Relaxed structures from a DFT study of these cases:
- a Si dangling bond (backed by three C) with As in place of the Si near the interface of SiO2 on the polar faces of 4H-SiC
- a Si dangling bond (backed by three C) near the interface of SiO2 on the polar faces of 4H-SiC

They can include metastable forms and reference structures, such as a clean host or a free molecule. Learned potentials proposed many of the starting structures, and made any amorphous part.

A periodic cell (AsC91H7O63Si119, charge +1, net moment 1 μB), relaxed in r2SCAN:
281
Lattice="11.0972 0 0 -0.4268 11.089 0 -0.8096 0.6209 25.9901" pbc="T T T"
C 4.062 4.632 0.498
C 4.932 1.632 0.642
C 3.172 7.623 0.62
C 7.962 1.038 0.73
C 0.974 5.298 0.721
C 6.16 6.86 0.694
C 8.277 9.024 0.695
C 10.852 0.109 0.756
C 1.887 2.379 0.754
C 10.015 3.048 0.778
C 7.035 3.887 0.771
C 9.185 6.063 0.809
C 0.185 8.286 0.797
C 5.305 9.813 0.778
C 2.319 10.557 0.752
Si 3.627 2.896 1.225
Si 2.756 5.851 1.16
Si 6.597 2.172 1.339
Si 5.74 5.127 1.284
Si 7.855 7.318 1.343
Si 4.879 8.082 1.323
Si 1.898 8.815 1.333
Si 7.035 10.318 1.262
Si 1.461 0.658 1.37
Si 0.607 3.576 1.374
Si 8.74 4.314 1.381
Si -0.223 6.582 1.427
Si 9.984 9.497 1.367
Si 4.035 11.04 1.353
Si 9.635 1.362 1.486
C 2.754 5.841 3.121
C 6.598 2.148 3.231
C 3.623 2.896 3.158
C 5.732 5.109 3.19
C 7.879 7.316 3.23
C 4.881 8.069 3.212
C 1.908 8.802 3.227
C 7.037 10.309 3.187
C 4.038 11.033 3.237
C 1.471 0.665 3.255
C 9.605 1.385 3.325
C 0.622 3.606 3.257
C 8.739 4.353 3.258
C -0.218 6.569 3.284
C 10.003 9.518 3.253
Si 3.188 1.176 3.847
Si 5.313 3.384 3.833
Si 2.344 4.123 3.812
Si 7.441 5.591 3.846
Si 4.452 6.338 3.814
Si 1.5 7.069 3.842
Si 6.595 8.568 3.828
Si 6.174 0.426 3.852
Si 0.213 1.893 3.912
Si 8.302 2.63 3.882
Si 10.448 4.841 3.883
Si 9.585 7.801 3.88
Si 3.61 9.304 3.856
Si 0.622 10.024 3.87
Si 8.73 10.748 3.89
C 5.318 3.379 5.741
C 2.347 4.123 5.731
C 7.447 5.594 5.744
C 4.459 6.341 5.726
C 1.498 7.071 5.746
C 6.595 8.563 5.735
C 6.175 0.415 5.752
C 3.188 1.171 5.757
C 0.205 1.895 5.792
C 8.302 2.63 5.769
C 10.447 4.848 5.768
C 9.589 7.805 5.769
C 3.612 9.302 5.758
C 0.626 10.027 5.772
C 8.729 10.753 5.777
Si 1.486 0.667 6.396
Si 9.583 1.394 6.381
Si 6.591 2.137 6.371
Si 3.618 2.891 6.377
Si 0.644 3.627 6.374
Si 8.732 4.36 6.368
Si 5.735 5.109 6.354
Si 2.768 5.842 6.373
Si -0.212 6.577 6.364
Si 7.87 7.325 6.358
Si 4.89 8.065 6.363
Si 1.912 8.796 6.381
Si 10.015 9.53 6.392
Si 7.02 10.276 6.389
Si 4.042 11.025 6.382
C 5.734 5.112 8.247
C 7.87 7.332 8.244
C 1.485 0.67 8.295
C 9.583 1.392 8.26
C 6.588 2.129 8.262
C 3.619 2.886 8.286
C 0.65 3.628 8.261
C 8.738 4.359 8.255
C 2.765 5.842 8.283
C -0.207 6.582 8.251
C 4.894 8.065 8.268
C 1.912 8.797 8.283
C 10.017 9.535 8.286
C 7.021 10.28 8.288
C 4.04 11.021 8.288
Si 7 3.859 8.839
Si 9.169 6.114 8.829
Si 7.879 0.919 8.914
Si 4.89 1.653 8.934
Si 1.916 2.401 8.921
Si 10.044 3.106 8.85
Si 4.042 4.607 8.91
Si 1.058 5.346 8.903
Si 6.171 6.832 8.888
Si 3.197 7.567 8.907
Si 0.202 8.302 8.896
Si 8.302 9.047 8.903
Si 5.316 9.786 8.918
Si 2.337 10.524 8.91
Si -0.659 11.267 8.907
C 10.057 3.096 10.718
C 6.995 3.851 10.697
C 9.172 6.121 10.693
C 7.883 0.926 10.832
C 1.914 2.41 10.835
C 4.049 4.607 10.831
C 1.059 5.343 10.831
C 6.174 6.832 10.794
C 3.201 7.569 10.829
C 0.2 8.296 10.805
C 8.302 9.047 10.806
C 5.316 9.787 10.829
C 2.333 10.525 10.814
C -0.663 11.275 10.806
C 4.887 1.653 10.87
Si 8.741 4.353 11.115
Si 1.475 0.678 11.413
Si 5.783 5.094 11.395
Si 2.774 5.843 11.426
Si -0.242 6.564 11.386
Si 7.888 7.305 11.398
Si 1.904 8.797 11.398
Si 10.014 9.549 11.405
Si 7.026 10.284 11.446
Si 9.59 1.426 11.458
Si 6.611 2.167 11.457
Si 3.608 2.897 11.501
Si 0.608 3.615 11.458
Si 4.914 8.067 11.464
Si 4.032 11.003 11.478
C 8.748 4.342 12.844
C 1.482 0.681 13.273
C 5.828 5.08 13.28
C -0.301 6.527 13.348
C 7.908 7.271 13.301
C 1.899 8.831 13.31
C 10.02 9.561 13.282
C 7.026 10.285 13.339
C 9.587 1.454 13.443
C 6.622 2.184 13.399
C 0.57 3.622 13.415
C 2.827 5.822 13.359
C 4.928 8.065 13.413
C 4.028 10.992 13.401
C 3.591 2.916 13.47
Si 7.646 5.437 13.821
Si 8.355 2.874 13.899
Si 10.195 4.759 13.891
Si 4.604 6.312 13.938
Si 9.578 7.84 13.885
Si 0.603 10.073 13.908
Si 6.176 0.437 13.977
Si 3.168 1.146 13.978
Si 0.226 1.871 14.008
Si 5.35 3.418 13.988
As 1.459 7.066 13.973
Si 6.671 8.538 13.98
Si 8.727 10.785 13.952
Si 2.253 4.154 14.055
Si 3.599 9.25 14.051
C 8.719 4.395 15.175
O 9.54 7.965 15.513
O 6.043 0.437 15.587
O 2.956 1.027 15.607
O 5.478 3.65 15.619
O 4.824 6.203 15.562
O 6.988 8.57 15.611
O 0.669 10.218 15.55
O 8.732 10.528 15.583
O 0.434 1.666 15.666
O 1.973 4.47 15.655
O 3.332 8.999 15.658
Si 1.531 0.554 16.248
Si 8.476 9.024 16.168
H 8.701 4.433 16.262
Si 5.179 4.951 16.546
O 2.334 6.8 16.899
H 10.383 1.771 17.12
Si 2.356 5.18 17.075
Si 3.038 8.266 17.097
Si 6.195 0.736 17.157
O 7.425 1.768 17.325
O 3.847 4.675 17.415
O 4.856 1.446 17.744
O 6.268 5.295 17.677
O 8.728 8.969 17.733
O 4.483 8.136 17.797
O 6.029 10.374 17.846
O 1.214 11.505 17.843
O 9.989 1.523 17.966
O 2.052 9.1 18.066
O 1.474 4.656 18.321
Si 8.578 2.15 18.397
O 8.698 3.774 18.519
Si 5.528 9.045 18.636
O 8.914 6.483 18.703
Si 8.352 7.985 18.962
O 6.736 8.054 19.044
Si 1.442 10.317 18.959
Si 4.517 2.219 19.136
O 2.959 2.639 19.218
Si 5.866 5.038 19.274
O 5.461 3.482 19.391
Si 8.681 5.076 19.492
Si 1.862 3.742 19.632
O 0.019 10.001 19.636
H 4.816 5.932 19.749
O 8.126 1.45 19.783
O 4.799 9.555 19.966
O 0.509 3.029 20.163
O 7.21 5.218 20.156
O 2.461 10.655 20.189
O 4.902 1.172 20.294
O 9.002 8.585 20.298
O 9.786 4.88 20.644
Si 4.02 10.765 20.68
Si 10.06 9.688 20.825
O 2.43 4.669 20.861
Si 8.653 1.172 21.283
Si -0.525 3.613 21.285
O 9.235 10.99 21.31
O 9.518 2.48 21.713
O 1.049 6.708 21.746
O -0.242 9.029 22.071
O 7.337 0.94 22.215
Si 1.651 5.258 22.167
O 4.513 10.665 22.218
O 0.412 4.222 22.482
Si 0.192 7.642 22.755
Si 5.614 11.519 23.07
O 9.966 6.795 23.199
O 2.535 5.515 23.498
O 5.212 1.563 23.835
O 1.143 7.922 24.041
O 8.835 4.46 24.095
O 4.106 3.699 24.218
O 9.767 2.031 24.309
O 5.083 5.987 24.307
O 3.939 8.18 24.263
O 6.683 8.24 24.274
O 2.393 10.118 24.329
O 8.707 10.375 24.326
O 6.155 10.643 24.301
O -0.001 11.23 24.328
O 2.614 1.587 24.365
Si 9.593 5.876 24.468
Si 3.68 5.177 24.599
Si 4.069 2.205 24.748
Si 5.324 7.51 24.814
Si 2.445 8.562 24.759
Si 7.317 9.667 24.829
Si 1.499 11.317 24.898
Si 9.633 11.624 24.879
Si 8.8 3.12 25.038
O 7.448 2.137 25.322
O -0.089 5.662 25.281
O 8.553 6.764 25.352
H 0.997 3.012 25.648
H 6.257 4.495 25.666
H -0.643 8.86 25.691
H 4.464 10.445 25.675

A periodic cell (AsC91H7O63Si119, charge +1, net moment 1 μB), relaxed in HSE06:
281
Lattice="11.0972 0 0 -0.4268 11.089 0 -0.8096 0.6209 25.9901" pbc="T T T"
C 4.061 4.635 0.513
C 3.17 7.626 0.638
C 7.967 1.048 0.746
C 4.937 1.635 0.661
C 0.972 5.301 0.735
C 6.157 6.864 0.715
C 8.275 9.033 0.713
C 10.854 0.115 0.781
C 1.89 2.382 0.776
C 10.017 3.052 0.806
C 7.035 3.891 0.792
C 9.187 6.069 0.818
C 0.185 8.291 0.819
C 5.308 9.819 0.795
C 2.321 10.562 0.775
Si 3.631 2.899 1.243
Si 2.755 5.853 1.179
Si 5.738 5.13 1.301
Si 4.878 8.087 1.34
Si 7.037 10.328 1.282
Si 1.462 0.663 1.393
Si 6.6 2.177 1.362
Si 0.61 3.58 1.397
Si 8.74 4.321 1.401
Si -0.223 6.586 1.447
Si 7.856 7.323 1.357
Si 1.898 8.82 1.354
Si 9.984 9.501 1.387
Si 4.037 11.044 1.372
Si 9.636 1.366 1.511
C 2.755 5.844 3.134
C 6.599 2.152 3.249
C 3.625 2.899 3.172
C 5.732 5.113 3.204
C 7.88 7.32 3.242
C 4.882 8.074 3.227
C 1.91 8.806 3.244
C 7.039 10.314 3.202
C 1.473 0.669 3.273
C 9.607 1.389 3.346
C 0.624 3.61 3.276
C 8.74 4.358 3.275
C -0.217 6.572 3.301
C 10.004 9.522 3.27
C 4.04 11.037 3.252
Si 5.314 3.388 3.847
Si 2.347 4.127 3.825
Si 4.453 6.342 3.826
Si 6.596 8.573 3.838
Si 6.176 0.43 3.866
Si 3.19 1.18 3.861
Si 0.216 1.896 3.927
Si 8.303 2.634 3.896
Si 10.45 4.845 3.897
Si 7.442 5.596 3.857
Si 1.503 7.073 3.855
Si 9.586 7.805 3.892
Si 3.611 9.308 3.869
Si 0.623 10.027 3.885
Si 8.73 10.751 3.904
C 5.319 3.382 5.75
C 2.35 4.127 5.74
C 4.46 6.345 5.734
C 6.596 8.567 5.742
C 6.176 0.418 5.761
C 3.19 1.174 5.766
C 0.207 1.898 5.804
C 8.303 2.634 5.779
C 10.449 4.851 5.779
C 7.448 5.597 5.753
C 1.5 7.074 5.754
C 9.591 7.808 5.778
C 3.614 9.305 5.767
C 0.627 10.03 5.782
C 8.73 10.755 5.787
Si 1.489 0.669 6.402
Si 9.585 1.396 6.386
Si 6.592 2.139 6.377
Si 3.62 2.894 6.384
Si 0.647 3.63 6.379
Si 8.734 4.363 6.373
Si 5.736 5.112 6.358
Si 2.77 5.845 6.38
Si -0.209 6.58 6.369
Si 7.871 7.329 6.362
Si 4.892 8.068 6.368
Si 1.914 8.799 6.387
Si 10.017 9.533 6.399
Si 7.021 10.279 6.395
Si 4.043 11.028 6.389
C 5.735 5.115 8.247
C 7.871 7.335 8.244
C 1.487 0.672 8.298
C 9.584 1.393 8.262
C 6.589 2.13 8.263
C 3.621 2.888 8.288
C 0.653 3.63 8.263
C 8.74 4.361 8.258
C 2.768 5.844 8.286
C -0.204 6.585 8.253
C 4.895 8.067 8.269
C 1.915 8.799 8.286
C 10.019 9.537 8.289
C 7.022 10.283 8.291
C 4.042 11.024 8.291
Si 10.047 3.107 8.847
Si 7.001 3.86 8.834
Si 9.172 6.118 8.824
Si 7.881 0.922 8.914
Si 4.892 1.655 8.936
Si 1.919 2.403 8.921
Si 4.045 4.609 8.909
Si 1.06 5.347 8.903
Si 6.173 6.834 8.886
Si 3.199 7.569 8.907
Si 0.205 8.304 8.896
Si 8.303 9.05 8.902
Si 5.317 9.788 8.918
Si 2.34 10.526 8.911
Si -0.657 11.27 8.906
C 10.061 3.095 10.711
C 6.995 3.852 10.689
C 9.175 6.125 10.684
C 7.885 0.928 10.828
C 1.917 2.412 10.831
C 4.052 4.608 10.825
C 1.061 5.343 10.826
C 6.176 6.834 10.788
C 3.204 7.57 10.824
C 0.202 8.297 10.8
C 8.303 9.049 10.801
C 5.318 9.789 10.825
C 2.336 10.527 10.81
C -0.661 11.277 10.801
C 4.889 1.655 10.868
Si 8.743 4.354 11.093
Si 1.477 0.679 11.403
Si 6.613 2.169 11.45
Si 5.786 5.095 11.385
Si 2.778 5.843 11.415
Si -0.241 6.565 11.376
Si 7.891 7.305 11.387
Si 1.906 8.799 11.389
Si 10.016 9.549 11.394
Si 7.028 10.286 11.438
Si 9.592 1.427 11.452
Si 3.61 2.899 11.496
Si 0.609 3.616 11.451
Si 4.916 8.068 11.457
Si 4.035 11.005 11.474
C 8.752 4.342 12.82
C 1.483 0.681 13.262
C 5.834 5.081 13.266
C 2.829 5.824 13.346
C -0.294 6.526 13.334
C 7.911 7.268 13.286
C 1.901 8.828 13.299
C 10.022 9.561 13.267
C 7.027 10.286 13.328
C 9.588 1.454 13.431
C 6.625 2.187 13.386
C 0.571 3.622 13.404
C 4.931 8.066 13.401
C 4.03 10.992 13.396
C 3.592 2.918 13.46
Si 7.651 5.435 13.798
Si 8.358 2.877 13.876
Si 10.196 4.759 13.868
Si 4.608 6.312 13.923
As 1.463 7.064 13.935
Si 9.581 7.838 13.866
Si 0.605 10.074 13.892
Si 8.73 10.782 13.937
Si 6.18 0.44 13.968
Si 3.167 1.147 13.967
Si 0.227 1.87 13.995
Si 5.354 3.421 13.972
Si 2.253 4.156 14.042
Si 6.677 8.537 13.962
Si 3.6 9.249 14.041
C 8.723 4.396 15.142
O 4.831 6.203 15.543
O 9.547 7.958 15.491
O 0.669 10.217 15.53
O 6.055 0.451 15.576
O 2.949 1.026 15.592
O 0.431 1.66 15.65
O 5.483 3.658 15.6
O 1.967 4.481 15.638
O 6.998 8.564 15.588
O 3.329 8.993 15.645
O 8.738 10.516 15.564
Si 8.483 9.013 16.145
Si 1.527 0.548 16.23
H 8.706 4.433 16.227
Si 5.179 4.952 16.528
O 2.334 6.803 16.876
Si 6.194 0.741 17.149
H 10.38 1.788 17.097
Si 2.357 5.187 17.058
Si 3.032 8.268 17.086
O 7.429 1.757 17.334
O 3.845 4.678 17.389
O 4.86 1.459 17.73
O 6.26 5.289 17.664
O 8.727 8.948 17.708
O 4.469 8.152 17.799
O 6.011 10.378 17.834
O 1.21 11.49 17.825
O 9.995 1.547 17.946
O 2.034 9.09 18.05
O 1.485 4.672 18.311
Si 8.585 2.155 18.394
O 8.689 3.778 18.51
Si 5.523 9.052 18.632
O 8.909 6.48 18.713
Si 8.348 7.984 18.949
Si 1.44 10.31 18.946
O 6.734 8.063 19.027
Si 4.511 2.225 19.121
O 2.957 2.651 19.204
Si 5.856 5.038 19.26
O 5.45 3.486 19.384
Si 8.67 5.07 19.492
Si 1.866 3.757 19.621
O 0.026 10.004 19.643
H 4.808 5.936 19.732
O 8.157 1.456 19.785
O 4.816 9.561 19.971
O 0.513 3.047 20.147
O 7.196 5.216 20.144
O 2.471 10.642 20.166
O 4.89 1.174 20.274
O 9 8.594 20.276
O 9.765 4.859 20.649
Si 4.022 10.769 20.67
Si 10.061 9.679 20.822
O 2.435 4.677 20.853
Si 8.667 1.167 21.286
Si -0.517 3.608 21.279
O 9.233 10.975 21.316
O 9.551 2.459 21.721
O 1.057 6.701 21.761
O -0.252 9.005 22.065
O 7.342 0.949 22.208
Si 1.661 5.25 22.167
O 4.516 10.688 22.208
O 0.423 4.215 22.468
Si 0.197 7.633 22.766
Si 5.62 11.529 23.066
O 9.98 6.785 23.225
O 2.543 5.492 23.501
O 5.22 1.564 23.846
O 1.151 7.926 24.046
O 8.837 4.462 24.131
O 4.125 3.701 24.244
O 9.758 2.033 24.337
O 5.078 5.997 24.327
O 3.937 8.188 24.288
O 6.68 8.246 24.307
O 6.165 10.647 24.291
O 2.625 1.588 24.389
O 2.385 10.122 24.354
O 8.712 10.381 24.36
O 0.001 11.249 24.356
Si 9.597 5.876 24.496
Si 3.683 5.175 24.613
Si 4.081 2.205 24.765
Si 5.319 7.517 24.837
Si 2.442 8.567 24.777
Si 7.315 9.676 24.847
Si 1.501 11.326 24.922
Si 9.634 11.631 24.908
Si 8.8 3.122 25.071
O -0.092 5.668 25.315
O 7.45 2.143 25.361
O 8.561 6.764 25.378
H 0.998 3.011 25.672
H 6.257 4.499 25.688
H -0.643 8.866 25.715
H 4.47 10.451 25.692

A periodic cell (AsC91H7O63Si119), relaxed in HSE06:
281
Lattice="11.0972 0 0 -0.4268 11.089 0 -0.8096 0.6209 25.9901" pbc="T T T"
C 4.058 4.634 0.512
C 3.166 7.625 0.637
C 7.963 1.047 0.744
C 4.934 1.634 0.659
C 0.968 5.3 0.734
C 6.153 6.863 0.713
C 8.271 9.032 0.712
C 10.85 0.114 0.78
C 1.886 2.381 0.773
C 10.013 3.052 0.804
C 7.031 3.891 0.79
C 9.183 6.068 0.815
C 0.181 8.29 0.816
C 5.304 9.818 0.792
C 2.317 10.561 0.772
Si 3.627 2.898 1.244
Si 2.75 5.852 1.181
Si 5.734 5.129 1.302
Si 4.874 8.086 1.341
Si 7.033 10.327 1.283
Si 1.459 0.662 1.394
Si 6.596 2.176 1.362
Si 0.606 3.579 1.398
Si 8.736 4.32 1.401
Si -0.227 6.585 1.447
Si 7.852 7.322 1.357
Si 1.894 8.819 1.355
Si 9.98 9.5 1.388
Si 4.034 11.043 1.372
Si 9.633 1.365 1.511
C 2.75 5.843 3.131
C 6.594 2.151 3.246
C 3.621 2.898 3.17
C 5.727 5.112 3.202
C 7.875 7.319 3.239
C 4.877 8.072 3.224
C 1.905 8.805 3.24
C 7.034 10.313 3.2
C 4.035 11.036 3.249
C 1.468 0.668 3.271
C 9.602 1.388 3.343
C 0.619 3.609 3.273
C 8.735 4.357 3.272
C -0.222 6.571 3.298
C 9.999 9.521 3.268
Si 5.309 3.387 3.849
Si 2.342 4.126 3.827
Si 4.447 6.341 3.828
Si 6.591 8.572 3.84
Si 6.171 0.429 3.868
Si 3.185 1.179 3.863
Si 0.211 1.895 3.929
Si 8.298 2.633 3.897
Si 10.445 4.844 3.899
Si 7.437 5.595 3.859
Si 1.497 7.072 3.857
Si 9.581 7.804 3.894
Si 3.606 9.307 3.871
Si 0.618 10.025 3.887
Si 8.726 10.75 3.906
C 5.313 3.381 5.747
C 2.345 4.125 5.737
C 7.442 5.596 5.749
C 4.454 6.343 5.731
C 6.59 8.565 5.738
C 6.17 0.416 5.758
C 3.185 1.173 5.763
C 0.202 1.897 5.801
C 8.298 2.632 5.775
C 10.444 4.849 5.775
C 1.495 7.073 5.75
C 9.585 7.807 5.774
C 3.608 9.304 5.763
C 0.622 10.029 5.779
C 8.725 10.754 5.785
Si 1.483 0.668 6.407
Si 9.58 1.395 6.389
Si 6.586 2.138 6.38
Si 3.614 2.893 6.389
Si 0.642 3.629 6.384
Si 8.728 4.362 6.376
Si 5.73 5.111 6.362
Si 2.764 5.844 6.385
Si -0.215 6.579 6.374
Si 7.865 7.327 6.365
Si 4.885 8.067 6.373
Si 1.908 8.797 6.393
Si 10.012 9.531 6.403
Si 7.016 10.277 6.399
Si 4.037 11.026 6.393
C 5.728 5.113 8.243
C -0.209 6.583 8.248
C 7.863 7.334 8.239
C 1.481 0.671 8.294
C 9.578 1.392 8.259
C 6.582 2.127 8.26
C 3.615 2.886 8.285
C 0.647 3.63 8.26
C 8.733 4.359 8.252
C 2.761 5.842 8.281
C 4.888 8.065 8.266
C 1.909 8.798 8.281
C 10.013 9.536 8.286
C 7.016 10.281 8.288
C 4.036 11.022 8.287
Si 10.042 3.107 8.85
Si 6.994 3.859 8.835
Si 9.165 6.117 8.828
Si 7.876 0.919 8.916
Si 4.884 1.653 8.939
Si 1.912 2.402 8.925
Si 4.036 4.609 8.917
Si 1.055 5.348 8.913
Si 6.165 6.832 8.889
Si 3.19 7.566 8.918
Si 0.2 8.301 8.905
Si 8.298 9.047 8.904
Si 5.31 9.785 8.922
Si 2.333 10.523 8.918
Si -0.662 11.267 8.909
C 10.055 3.094 10.709
C 6.987 3.849 10.684
C 9.168 6.124 10.674
C 7.88 0.924 10.825
C 1.91 2.411 10.828
C 4.04 4.609 10.819
C 1.054 5.343 10.821
C 6.167 6.831 10.783
C 3.195 7.568 10.821
C 0.196 8.295 10.795
C 8.297 9.046 10.797
C 5.311 9.785 10.824
C 2.329 10.523 10.804
C -0.667 11.275 10.799
C 4.882 1.651 10.864
Si 8.736 4.357 11.09
Si 1.474 0.676 11.405
Si 6.607 2.166 11.448
Si 5.773 5.093 11.384
Si -0.247 6.564 11.406
Si 7.884 7.299 11.385
Si 1.898 8.792 11.423
Si 10.015 9.543 11.395
Si 7.021 10.281 11.438
Si 9.589 1.427 11.452
Si 3.604 2.902 11.495
Si 0.606 3.623 11.456
Si 2.764 5.846 11.453
Si 4.902 8.061 11.462
Si 4.023 10.999 11.476
C 8.742 4.338 12.814
C 1.477 0.682 13.261
C 5.823 5.079 13.263
C 2.805 5.837 13.34
C -0.299 6.529 13.302
C 7.898 7.268 13.28
C 1.887 8.815 13.29
C 10.017 9.558 13.264
C 7.021 10.281 13.325
C 9.584 1.453 13.427
C 6.622 2.18 13.379
C 0.566 3.627 13.407
C 4.919 8.058 13.402
C 4.024 10.986 13.397
C 3.587 2.916 13.454
Si 10.191 4.786 13.849
Si 7.64 5.434 13.789
Si 9.586 7.818 13.846
Si 8.356 2.88 13.87
Si 4.566 6.297 13.915
Si 0.617 10.056 13.882
Si 8.729 10.776 13.927
Si 6.172 0.433 13.961
Si 3.162 1.147 13.958
Si 0.225 1.876 13.99
Si 5.349 3.416 13.958
Si 2.255 4.183 14.033
Si 6.663 8.528 13.956
Si 3.565 9.229 14.031
As 1.426 7.072 14.163
C 8.716 4.4 15.131
O 4.803 6.174 15.543
O 9.535 7.947 15.475
O 0.664 10.218 15.526
O 6.061 0.449 15.576
O 2.949 1.027 15.587
O 0.426 1.661 15.649
O 5.497 3.637 15.589
O 1.999 4.468 15.649
O 6.989 8.564 15.586
O 3.333 8.964 15.65
O 8.732 10.515 15.557
Si 8.482 9.006 16.124
Si 1.525 0.546 16.215
H 8.697 4.438 16.216
Si 5.179 4.926 16.515
O 2.402 6.765 17.034
Si 6.205 0.749 17.142
H 10.389 1.772 17.086
Si 2.385 5.151 17.076
Si 3.053 8.251 17.096
O 7.438 1.77 17.329
O 3.869 4.607 17.402
O 6.265 5.278 17.65
O 4.872 1.466 17.734
O 8.739 8.948 17.691
O 4.503 8.178 17.797
O 1.215 11.496 17.816
O 10.006 1.551 17.943
O 6.037 10.401 17.854
O 2.06 9.098 18.054
O 1.497 4.608 18.314
Si 8.596 2.158 18.385
O 8.701 3.78 18.509
Si 5.55 9.065 18.633
O 8.93 6.483 18.709
Si 8.37 7.989 18.933
Si 1.463 10.32 18.932
O 6.759 8.072 19.033
Si 4.535 2.221 19.131
Si 5.864 5.039 19.243
O 2.976 2.618 19.257
O 5.466 3.487 19.405
Si 8.679 5.075 19.484
Si 1.875 3.726 19.635
H 4.816 5.939 19.716
O 0.055 10.019 19.651
O 8.169 1.461 19.781
O 4.845 9.557 19.985
O 7.205 5.227 20.131
O 0.52 3.023 20.173
O 2.497 10.658 20.154
O 4.939 1.167 20.275
O 9.029 8.598 20.261
O 9.771 4.855 20.646
Si 4.045 10.769 20.664
Si 10.079 9.687 20.812
O 2.431 4.665 20.864
Si 8.671 1.166 21.28
Si -0.519 3.603 21.284
O 9.241 10.977 21.312
O 9.544 2.46 21.731
O 1.055 6.699 21.763
O -0.247 9.009 22.066
O 7.347 0.942 22.205
Si 1.656 5.247 22.169
O 4.514 10.689 22.213
O 0.414 4.218 22.478
Si 0.195 7.634 22.763
Si 5.621 11.531 23.062
O 9.976 6.788 23.224
O 2.536 5.493 23.505
O 5.222 1.569 23.843
O 1.147 7.924 24.046
O 8.834 4.462 24.129
O 4.12 3.701 24.243
O 9.756 2.033 24.339
O 5.073 5.997 24.325
O 3.932 8.187 24.287
O 6.674 8.249 24.304
O 6.164 10.652 24.292
O 2.627 1.585 24.385
O 2.379 10.12 24.352
O 8.709 10.38 24.359
O -0.002 11.252 24.354
Si 9.593 5.877 24.493
Si 3.678 5.175 24.614
Si 4.081 2.204 24.764
Si 5.314 7.517 24.837
Si 2.437 8.566 24.778
Si 7.311 9.678 24.848
Si 1.498 11.325 24.922
Si 9.631 11.631 24.908
Si 8.797 3.122 25.071
O -0.097 5.669 25.313
O 7.447 2.144 25.359
O 8.555 6.763 25.374
H 0.994 3.01 25.67
H 6.252 4.499 25.686
H -0.648 8.866 25.712
H 4.466 10.45 25.69
